Computed values

DFT (r2SCAN) gives the neutral point defect V_{Cs} in elpasolite Cs₂NaSbCl₆ (30 atoms per supercell) a total spin moment per cell of 1 Bohr magnetons and a maximum site-projected spin moment of 0.095 Bohr magnetons.

DFT (r2SCAN) gives the point defect P_{O} in anticotunnite Li₂O (1 out of 16) a total spin moment per cell of 1 Bohr magnetons and a maximum site-projected spin moment of 0.401 Bohr magnetons.

DFT (r2SCAN) predicts that the point defect Mn_{Zn} (site 2 of 2) in MgZn₂O₃ (P3̄m1) (1 out of 16) has a total spin moment per cell of 5 Bohr magnetons and a maximum site-projected spin moment of 4.360 Bohr magnetons.

mTASK predicts that As substituting for C (2-fold site) in K3CuC4N4 (R3c) (1 in 8) has a total spin moment per cell of 1 Bohr magnetons and a maximum site-projected spin moment of 0.422 Bohr magnetons.

TASK gives the point defect As_{Se} in NbSeI₃ (C2/c) (1 out of 8) a total spin moment per cell of 1 Bohr magnetons and a maximum site-projected spin moment of 0.454 Bohr magnetons.

DFT (LDA) predicts that the point defect Ge_{Al} in InAlS₂ (Ima2) (1 out of 8) (remark: doubtful: the moment doesn't fit the electron count, so bands are partly filled on this k-mesh) has a total spin moment per cell of 0.755 Bohr magnetons and a maximum site-projected spin moment of 0.152 Bohr magnetons.

DFT (LDA) gives the point defect P_{S} (site 3 of 3) in CdZn₃S₃Te (Cm) (1 out of 12) (remark: doubtful) a total spin moment per cell of 0.000 Bohr magnetons and a maximum site-projected spin moment of 0.000 Bohr magnetons.

DFT (PBEsol) gives Be substituting for Si (site 4 of 8) in 24R-SiC (R3m) (12.5% Be) (remark: doubtful) a total spin moment per cell of 0.395 Bohr magnetons and a maximum site-projected spin moment of 0.159 Bohr magnetons.

DFT (LDA) gives the point defect Ge_{Bi} in MnBi₂S₄ (I4₁/amd) (1 out of 8) (remark: doubtful) a total spin moment per cell of 0.002 Bohr magnetons and a maximum site-projected spin moment of 4.215 Bohr magnetons.

DFT (PBEsol) gives B substituting for Zn (site 2 of 2) in Zn3Ta2O8 (C2/c) (1 in 6) a total spin moment per cell of 0.937 Bohr magnetons and a maximum site-projected spin moment of 0.210 Bohr magnetons.

WC predicts that the point defect Hg_{Al} (site 4 of 6) in ScAl₃N₄ (P3m1) (1 out of 18) (remark: doubtful: the moment doesn't fit the electron count, so bands are partly filled on this k-mesh) has a total spin moment per cell of 0.858 Bohr magnetons and a maximum site-projected spin moment of 0.166 Bohr magnetons.

optPBE-vdW gives the point defect Al_{Pt} (site 1 of 5) in NbMnPt₁₄ (P4/mmm) (1 out of 28) (remark: doubtful) a total spin moment per cell of 8.508 Bohr magnetons.

DFT (r2SCAN) predicts that the point defect Sb_{Zn} (site 1 of 2) in MgBeZn₂Te₄ (P3m1) (1 out of 8) has a total spin moment per cell of 1 Bohr magnetons and a maximum site-projected spin moment of 0.369 Bohr magnetons.

HSEsol predicts that the point defect Ru_{Re} in KReBr₆ (R3̄) (1 out of 4) (remark: doubtful) has a total spin moment per cell of 4.996 Bohr magnetons and a maximum site-projected spin moment of 1.768 Bohr magnetons.

r2SCAN+rVV10 predicts that Na substituting for Ca in scheelite-type CaMoO4 (I41/a) (1 in 8) has a total spin moment per cell of 0.994 Bohr magnetons and a maximum site-projected spin moment of 0.056 Bohr magnetons.

DFT (r2SCAN) predicts that the point defect Bi_{Zn} (site 4 of 4) in Mg₄Zn₄S₇Se (P3m1) (1 out of 12) has a total spin moment per cell of 1 Bohr magnetons and a maximum site-projected spin moment of 0.324 Bohr magnetons.

DFT (PBEsol) gives the point defect P_{O} (2-fold site) in α-UO₃ (P3̄m1) (1 out of 27) a total spin moment per cell of 1 Bohr magnetons and a maximum site-projected spin moment of 0.336 Bohr magnetons.

PBEsol+SOC predicts that Mo substituting for Ga in Ga2Te5 (I4/m) (1 in 8) has a total spin moment per cell of 1.018 Bohr magnetons, a maximum site-projected spin moment of 0.721 Bohr magnetons and a maximum on-site orbital magnetic moment (absolute value) of 0.047 Bohr magnetons.

DFT (PBEsol) predicts that the point defect Cd_{Lu} in Sr₂LuBiO₆ (C2/m) (1 out of 4) (remark: doubtful: the moment doesn't fit the electron count, so bands are partly filled on this k-mesh) has a total spin moment per cell of 0.748 Bohr magnetons and a maximum site-projected spin moment of 0.069 Bohr magnetons.

DFT (PBEsol) predicts that the point defect Re_{In} in hexagonal InGaO₃ (1 out of 8) (remark: doubtful: the moment doesn't fit the electron count, so bands are partly filled on this k-mesh) has a total spin moment per cell of 2.769 Bohr magnetons and a maximum site-projected spin moment of 1.565 Bohr magnetons.

DFT (PBEsol) predicts that Ni substituting for Mn in MnRh2S4 (I41/amd) (1 in 4) has a total spin moment per cell of 3 Bohr magnetons and a maximum site-projected spin moment of 3.476 Bohr magnetons.

r2SCAN+D4 gives Ag substituting for Zn in CaZnO2 (P3121) (1 in 9) a total spin moment per cell of 1 Bohr magnetons and a maximum site-projected spin moment of 0.276 Bohr magnetons.

DFT (r2SCAN) gives the point defect C_{N} (site 8 of 8) in Ga₃AlN₄ (P3m1) (12.5% C substitution) (remark: doubtful) a total spin moment per cell of 0.281 Bohr magnetons and a maximum site-projected spin moment of 0.142 Bohr magnetons.

r2SCAN+D4 gives the point defect P_{S} (site 2 of 2) in Sr₅S₄Se (C2/m) (1 out of 12) a total spin moment per cell of 1 Bohr magnetons and a maximum site-projected spin moment of 0.654 Bohr magnetons.

DFT (r2SCAN) predicts that the point defect Nb_{Si} in β-Si₃N₄ (8.33% Nb substitution) has a total spin moment per cell of 1 Bohr magnetons.

DFT (r2SCAN) predicts that the point defect C_{O} (4-fold site) in orthorhombic MgSiO₃ perovskite (1 out of 24) has a total spin moment per cell of 2 Bohr magnetons and a maximum site-projected spin moment of 1.037 Bohr magnetons.

r2SCAN+rVV10 predicts that Bi substituting for Si in Cu2ZnSiSe4 (Pmn21) (1 in 4) has a total spin moment per cell of 0.926 Bohr magnetons and a maximum site-projected spin moment of 0.104 Bohr magnetons.

DFT (r2SCAN) gives a neutral Cu vacancy in MoCuAl2 (P4/mmm) (32-atom cell) (remark: doubtful) a total spin moment per cell of 4.43 Bohr magnetons.

hybrid DFT (HSE06) gives Cd substituting for Li in LiMgN (F-43m) (1 in 16) (remark: doubtful) a total spin moment per cell of 0.000 Bohr magnetons and a maximum site-projected spin moment of 0.000 Bohr magnetons.

DFT (r2SCAN) predicts that the point defect Pd_{Mo} in orthorhombic MoO₃ (12.5% Pd substitution) has a total spin moment per cell of 2 Bohr magnetons and a maximum site-projected spin moment of 0.846 Bohr magnetons.

DFT (PBEsol) gives a neutral Ge vacancy in Co3GaGe2 (P6/mmm) (36-atom cell) (remark: doubtful) a total spin moment per cell of 5.989 Bohr magnetons.

DSH predicts that the neutral point defect V_{N} (next to 3 Al and 1 In) in In₃Al₄N₇ (Imm2) (28 atoms per supercell) (remark: doubtful) has a total spin moment per cell of 0.500 Bohr magnetons and a maximum site-projected spin moment of 0.024 Bohr magnetons.